First-principles data

Q: What does r2SCAN+rVV10 give for NaSn2Se3 (Immm)?
A: The E_form is -0.7 eV per atom.

Q: What does r2SCAN+rVV10 give for La2SI2 (R-3m)?
A: The E_form is -2.0 eV per atom.

Task: estimate the DFT-r2SCAN result for ZrW31 (Fm-3m).
Answer: E_form 0.0 eV per atom

Q: What does DFT-HSE06 give for La3SbO3 (C2/m)?
A: The E_form is -3.0 eV per atom.

Task: estimate the DFT-r2SCAN result for Sc4C3 (I-43d) (spin-unpolarized).
Answer: E_form -0.6 eV per atom

Task: estimate the DFT-r2SCAN result for MgSb4Te7 (P-3m1).
Answer: E_form -0.3 eV per atom

Task: estimate the PBE0 result for HfGeO4 (I41/a).
Answer: E_form -2.7 eV per atom

Q: What does DFT-r2SCAN give for HfZr2Ir3 (Immm)?
A: The E_form is -1.0 eV per atom.

Task: estimate the r2SCAN+U result for NbV3O8 (Amm2).
Answer: E_form -2.6 eV per atom

Q: What does DFT-r2SCAN give for Mn2Fe3 (C2/c)?
A: The E_form is 0.2 eV per atom.

Q: What does DFT-r2SCAN give for CoPtBe2 (Fm-3m)?
A: The E_form is -0.6 eV per atom.

Task: estimate the DFT-r2SCAN result for Sr6Cd5 (I4/mmm).
Answer: E_form -0.3 eV per atom